First-principles data

[DFT-LDA] SbS₂ (space group C2/m), free-standing 2D crystal, 4 layers: electron affinity (EA) = 3.97 eV
[OFR2] HfZn₃AlGa₂ (space group C2/m): cell volume per atom = 17.4 Å³ per atom
[r2SCAN meta-GGA] MoCrPt₁₄ (space group P4/mmm), neutral Cr antisite on the Pt site (site 1 of 5), 32-atom cell: average outward displacement of the defect's nearest neighbors = -0.029 Å, largest displacement magnitude among host-lattice atoms = 0.034 Å
[r2SCAN meta-GGA] Pt₃Cu₄ (space group R3), Ni dopant on a Cu site (site 1 of 2), 1 in 16: a = 7.011 Å, cell length c = 6.553 Å, average distance from the dopant site to its 12 nearest neighbors = 2.643 Å, relative change in volume per atom = -0.330 %
[HSE06 hybrid DFT] titanium orthosilicate (001) (space group P4̄2₁m), 5.7 Å film: valence band maximum below the vacuum level = 8.73 eV
[rVV10] Sn₂PtSe₆ (space group P3̄1m), neutral interstitial F atom, 27-atom cell: calculated E_LUMO − E_HOMO = 0.000 eV
[DFT (PBEsol)] alpha-alumina, Au dopant on an Al site, 1 in 16: net magnetic moment of the simulation cell (spin only) = 1.999 μB, highest spin moment of any atom = 0.865 μB
[DFT-LDA] ZrTi5C6 (space group C2/m), (010) surface, 4.6 Å film (remark: doubtful: it includes the strain energy of another functional's geometry): surface energy = 4.21 J m⁻²
[PBEsol+DMFT] CaMnRuSi₂ (100) (space group I4̄m2), 4.0 Å film: highest long-lived on-site d-electron moment in the paramagnetic (PM) phase = 3.667 μB, max. instantaneous d moment = 3.779 μB
[r2SCAN meta-GGA] TiTaCu₂Ge₄ (space group P4mm), neutral vacant Ge site (next to 4 Ge, 2 Ta and 2 Ti), 32-atom cell: average DOS within approximately ±0.4 eV of the Fermi level = 0.331 states/eV per atom
[HSE06 hybrid DFT] Cs₂GeSb₂ (space group C2/c), Sn dopant on a Ge site, 1 in 6: calculated widest DOS gap near the Fermi level EF = 1.073 eV, calculated E_LUMO − E_HOMO = 1.073 eV
[HSE06 hybrid DFT] Cs₆RbKAu₄P₄ (space group Cm): formation energy = -0.48 eV/atom